Computed values

amorphous InGaZnO_x (In/Ga/Zn molar ratio 1/1/4), Zn atom (bonded to 4 O; 3.97 Å from the defect) at interstitial H (charge +1; as a hydroxyl; nearest metals Zn at 2.5 Å, Zn at 2.5 Å, Zn at 2.6 Å, Zn at 2.7 Å and Ga at 3.2 Å) / LAK on r2SCAN geometries (remark: such values missed their lab check; a learned potential made the glass) / quadrupole coupling C_Q of ⁶⁷Zn -19.8 MHz
isolated system of one neutral vanadium atom and one neutral rhenium atom, lowest unrestricted SCF solution located / scalar-relativistic r2SCAN / net number of unpaired spins (0.7 Å apart) 0.00 / net number of unpaired spins (0.8 Å apart) 0.00 / net number of unpaired spins (0.9 Å apart) 0.00 / net number of unpaired spins (1 Å apart) 0.00 / net number of unpaired spins (1.1 Å apart) 0.00 / net number of unpaired spins (1.2 Å apart) 0.00
amorphous-phase InGaZnO₄, In atom (bonded to 6 O at 2.10 to 2.38 Å), defect-free, melt-quenched sample 3 / r2SCAN with semicore states (remark: such values missed their lab check, which had only other elements; a learned potential made the glass) / quadrupole coupling C_Q of ¹¹⁵In -127 MHz
reaction cyclo[CCHCHCHCHCHCHCH]* → CHCHCHCHCCHCHCH* on Al-terminated θ-CuAl2(001) / harmonic transition-state theory on rev-vdW-DF2 (remark: this method missed its lab check on barriers; the surface itself rearranges) / log10 of the forward rate constant in s⁻¹ (200 °C) 0.4 / log10 of the forward rate constant in s⁻¹ (300 °C) 2.5 / log10 of the forward rate constant in s⁻¹ (400 °C) 4.0 / log10 of the backward rate constant in s⁻¹ (300 °C) -0.2
bare W(110), tetraisopropoxohafnium adsorbed on a full inhibitor layer of bis(dimethylamino)dimethylsilane (bound by SiMe2(NMe2)2 → SiC4H12N* + C2H6N*; 1.3 per nm²), 1.48 nm² cell, gas at 10 Pa / transition-state theory on r2SCAN+rVV10 (remark: not checked against measurements; with estimated vibrations) / log10 of the equilibrium fractional coverage by the intact molecule, ignoring reactions (250 °C) -7.5
amorphous InGaZnO_x (In/Ga/Zn molar ratio 2/1/1), O atom (neighbours Ga at 1.91 Å (which has 4 O), Ga at 1.94 Å (4 O), Zn at 2.16 Å (4 O), In at 2.31 Å (5 O)), defect-free, melt-quenched sample 1, broadened by 1 eV, energy scale aligned to the experimental peak of ZnO / LAK with a full core hole on r2SCAN geometries (remark: such values missed their lab check; a learned potential made the glass) / onset of the O K-edge absorption (where the cross-section reaches 0.25 Mb) 532.21 eV / centroid of the O K-edge absorption (over 528 to 548 eV) 538.39 eV / peak energy of the O K-edge absorption (1st of 3 peaks) 534.3 eV / peak energy of the O K-edge absorption (2nd of 3 peaks) 536.2 eV / peak energy of the O K-edge absorption (3rd of 3 peaks) 537.9 eV
hydrogen-passivated (2×1) reconstruction of the silicon (001) surface, outside the reaction site, reaction GeH3CH3(g) → GeH2CH3* + H* (dissociative adsorption) at the two atoms of one dimer (bare Si and bare Si), 2.36 nm² surface cell / HSE06-D3(BJ)//r2SCAN+rVV10 (remark: not checked against measurements) / adsorption energy before reaction (negative if bound) -0.63 eV / reaction energy (from the separated reactants to the product) -2.67 eV
beta-silicon nitride in P6₃/m, no. 176, Al–Si complex (Al_Si–Si_N), +2 charge state, on the 3-fold coordinated N site (N–Si = 1.73 Å) / r2SCAN (remark: such values missed their lab check; the frozen core may make Si's shifts 10 to 20% too large) / initial-state Si 2p binding-energy shift from the perfect crystal (one atom 3.2 Å from the defect's centre, the higher in value of 2 sorts there) 0.96 eV / initial-state Si 2p binding-energy shift from the perfect crystal (one atom 3.3 Å from the defect's centre) 0.65 eV / initial-state Si 2p binding-energy shift from the perfect crystal (one atom 4.1 Å from the defect's centre, the lower in value of 2 sorts there) 1.22 eV / initial-state Si 2p binding-energy shift from the perfect crystal (one atom 4.1 Å from the defect's centre, the higher in value of 2 sorts there) 1.34 eV
scandium trialuminide (Al₃Sc) in Pm3̄m, no. 221, vacancy-assisted Ge migration, on the Al sublattice, in a pair with one Al vacancy / r2SCAN / Bader charge of Ge (in the lowest state) -1.42 e / magnetic moment of Ge (in the lowest state) 0.0 μB / relaxation volume (in the lowest state) -2.4 Å³ / shortest Ge-Sc distance (in the lowest state) 2.81 Å / shortest Ge-Al distance (in the lowest state) 2.88 Å
α-cristobalite SiO2(101) with 4.9 single silanols per nm², Hf atom (in Cl3H2Hf2O3; bonded to 3 O, and to 2 O of the surface) of the adsorbed product of the step Hf-O-H* + HfCl4 → Hf-O-HfCl3* + HCl (earlier: HfCl4 binds at O-H and loses Cl as HCl, then H2O replaces the grafted group's Cl with OH, releasing HCl (three times)), coverage 0.61 per nm² / HSE06 ΔSCF on r2SCAN+rVV10 geometries (remark: not checked against measurements; the product may have lower forms; less sure for a transition metal in a compound) / core-level Hf 4f7/2 binding-energy shift (relative to Hf bonded to 4 Cl in gaseous HfCl4) -1.15 eV
the gas-phase reaction CH3CHO → CH3 + HCO / RPBE//PBE0-D3(BJ) / reaction enthalpy at 298 K 322.5 kJ/mol
gaseous bis(tert-butylamino)silane (SiH2(NHtBu)2), C atom (bonded to N and 3 C; one of 2 alike), single molecule in vacuum / PBEsol ΔSCF on r2SCAN+rVV10 geometries / core-level C 1s binding energy (from the vacuum level, calibrated to one measured line) 291.49 eV / core-level C 1s binding-energy shift (relative to C bonded to 4 H in gaseous CH4) 0.65 eV
isolated system of one neutral phosphorus atom and one neutral yttrium atom, lowest state found, E(AB) − E(A) − E(B) / scalar-relativistic PBE0 (remark: not checked against measurements) / interaction energy (0.5 Å apart) 1154.1 eV / interaction energy (0.6 Å apart) 650.9 eV / interaction energy (0.7 Å apart) 401.7 eV / interaction energy (0.8 Å apart) 264.5 eV / interaction energy (0.9 Å apart) 176.1 eV / interaction energy (1 Å apart) 116.3 eV
gaseous SiMe(NMe2)2⁺, singlet, cation of: bis(dimethylamido)(methyl)silicon / ωB97X-D3(BJ) / Hirshfeld charge on the Si atom 0.63 e / Hirshfeld charge on the methyl ligand 0.07 e / Hirshfeld charge on each dimethylamido ligand 0.15 e
monoclinic hafnia in P2₁/c, no. 14, N–Cu complex (N_O–Cuᵢ), ground-state configuration in each charge state / HSE06 (remark: its two charges lie on unlike sites or axes; not checked against measurements) / transition level above valence band (+1/0) 2.24 eV / pressure coefficient of the transition level's height above the valence band (+1/0) 0 meV/GPa / pressure coefficient of the transition level's depth below the conduction band (+1/0) 0 meV/GPa
the gas-phase reaction Si(CH3)2(N(CH3)2)2 + Si(OH)(NH2)3 → Si(CH3)2(N(CH3)2)(OSi(NH2)3) + HN(CH3)2, second reactant: a molecular model of a silanol on nitride; surface modeled: silicon nitride / PBE0-D3(BJ)//ωB97X-D3(BJ) (remark: not checked against measurements; part of the path wasn't followed, so the barrier may be higher) / activation enthalpy at 298 K (from separated reactants, singlet path) 53.6 kJ/mol
bulk solid NiO in Fm-3m, etch reaction NiO(s) + 2 Hacac(g) → Ni(acac)2(g) + H2O(g) / rev-vdW-DF2//r2SCAN+rVV10 (remark: only r2SCAN+rVV10 has a lab check's verdict; another spin state is close in energy) / overall reaction energy per atom removed -0.37 eV
gaseous BuPO3H2⁻, doublet, anion of: butylphosphonic acid / ωB97X-D3(BJ) (remark: more diffuse functions might bind the anion more; the ion is at best metastable) / Hirshfeld spin population on the CH3 group 0.00 / lowest Hirshfeld spin population on one CH2 group 0.02 / highest Hirshfeld spin population on one CH2 group 0.16 / Hirshfeld spin population on the P atom 0.18 / Hirshfeld spin population on each OH group 0.30 / Hirshfeld spin population on the O atom that bears no H 0.01
β-Ga₂O₃ (010), clean surface, 1.37 nm² surface cell / r2SCAN+rVV10 (remark: the surface is metastable, as it has a lower form) / highest occupied level of the slab (relative to vacuum) -6.41 eV / lowest unoccupied level of the slab (relative to vacuum) -4.48 eV
ruthenium aluminide (RuAl) in Pm3̄m, no. 221, Cu at the Al position / r2SCAN (remark: not checked against measurements) / solution energy (against bulk Cu and bulk Al) 2.37 eV
reaction Mo(acac)* → Mo(CH3C(O)CHC(CH2)O)* + H* on Mo(321), acac: acetylacetonate / harmonic transition-state theory on r2SCAN+rVV10//rev-vdW-DF2 (remark: the same calculation in rev-vdW-DF2 missed its lab check on barriers) / log10 of the forward rate constant in s⁻¹ (200 °C) 8.7 / log10 of the forward rate constant in s⁻¹ (300 °C) 9.4 / log10 of the forward rate constant in s⁻¹ (400 °C) 9.9 / log10 of the backward rate constant in s⁻¹ (300 °C, per site at unit coverages) 1.7
Ni(111) surface carrying 4.8 adsorbed chlorine atoms per nm², with no termination before adsorption, removal of one surface atom as Ni(g), 0.62 nm² surface cell / rev-vdW-DF2//r2SCAN+rVV10 (remark: not checked against measurements; an upper bound; its electronic state is in doubt) / removal energy (at the easiest site found, with any ligands taken from the surface) 5.68 eV
amorphous TiO₂ with 4.1×10¹⁴ OH/cm², reaction O-H* + Ru(cymene)(chd) → O-Ru(chd)(cymene·H)* (Ru(cymene)(chd) = (1,3-cyclohexadiene)(p-cymene)ruthenium), 1.46 nm² supercell / r2SCAN+rVV10 (remark: one patch of a glass that a learned potential made) / Bader charge of the reacting O atom at the transition state -1.08 e / Bader charge of the reacting H atom at the transition state 0.42 e / Bader charge of the reacting Ru atom at the transition state 0.81 e / Bader charge of the reacting C atom at the transition state -0.15 e
transition state of the gas-phase reaction MoO2Cl2 + C6H5OH → MoO(OC6H5)(OH)Cl2, singlet path; second reactant: a molecular model of a phenolic hydroxyl; surface modeled: an oxidised carbon mask, or a resist / ωB97X-D3(BJ) / H-O distance (breaking bond) 1.26 Å / H-O Mayer bond order (breaking bond) 0.37 / Mo-O distance (forming bond) 2.13 Å / Mo-O Mayer bond order (forming bond) 0.54 / H-O distance (forming bond) 1.17 Å / H-O Mayer bond order (forming bond) 0.53
SiMe2(NMe2)2 adsorbed on bare RuO2(110), adsorbed as the whole molecule, 0.85 per square nanometre / rev-vdW-DF2 (remark: the same calculation in r2SCAN+rVV10 missed its lab check; at best metastable, as a reacted form is lower in r2SCAN+rVV10) / adsorption energy (negative if bound) -2.04 eV
reaction 3 IrCl(CO)3(g) + 13 SiH2I2(g) → Ir3Si5(s) + 13/2 SiI4(g) + 3/2 SiCl2(g) + 9 CO(g) + 13 H2(g) / rev-vdW-DF2 (remark: this method missed its lab check, putting depositions too far uphill) / electronic reaction energy -0.27 eV / reaction free energy with each gas at 1 bar (200 °C) -8.06 eV / reaction free energy with each gas at 1 bar (300 °C) -9.49 eV / reaction free energy with each gas at 1 bar (400 °C) -10.93 eV
parallel-oriented MoS₂ bilayer during a lateral shift of its top layer from AbA BcB to AbA CaC stacking, under -2% biaxial strain, stacking listed bottom to top, anions in uppercase / optB86b-vdW (remark: not checked against measurements) / lattice constant (fixed at the lone layer's with this strain) 3.098 Å / change in the electrostatic potential step (vacuum above minus below) 104.0 mV / switchable 2D polarization (half the magnitude of the change in the vertical dipole per area) 0.461 pC/m / 2D elastic constant C11 of one layer 160.6 N/m / 2D elastic constant C12 of one layer 36.4 N/m
initially bare Ru(0001), after adsorbing 1.3 H per nm², reaction 1/2 H2(g) → H(surface), 0.76 nm² cell / RPBE//r2SCAN+rVV10 (remark: r2SCAN+rVV10 missed its lab check) / mean reaction energy (from zero up to this coverage) -0.44 eV
SnF₄(001) slab, ligand transfer F* + SiCl2(CH3)2 → Cl* + SiFCl(CH3)2, which hands Cl to a top Sn atom (originally bonded to 6 F), 1.65 nm² surface cell / ωB97M-V//r2SCAN+rVV10 (remark: r2SCAN+rVV10 missed its lab check on barriers; a higher saddle may lie on the way) / activation barrier (from the adsorbed state) 0.69 eV / transition-state energy (relative to the separated reactants) 0.35 eV / reverse barrier (from the adsorbed products) 1.64 eV / overall barrier (largest rise from any state to a later one, desorption included) 0.69 eV
the aqueous cleavage of the Si-H bond of SiH2(SiH3)-H (a cluster model of silicon) by water, 3 further explicit waters, in pure water, direct path with no adduct / PBE0-D3(BJ)/SMD//B3LYP-D4 (remark: this method missed its lab check) / Gibbs energy barrier at 25 °C (largest rise from the reactants or any minimum reached first) 119.1 kJ/mol / log10 of the Eyring rate per bond in s⁻¹ (25 °C, in pure water) -8.1
cleavage of hydrogen from surface-bound CH₂CNH, with CH₂CN and H both staying adsorbed, on NiSi₂(111) terminated by silicon / r2SCAN+rVV10//rev-vdW-DF2 (remark: the same calculation in rev-vdW-DF2 missed its lab check) / activation barrier from the adsorbed reactant 1.70 eV / energy of the transition state relative to the gas-phase reactant -0.55 eV
gold (Au) in Fm3̄m, no. 225, substitutional Ge dopant / RPBE + defect scattering theory / residual resistivity in the dilute limit 5.80 μΩ cm per at.%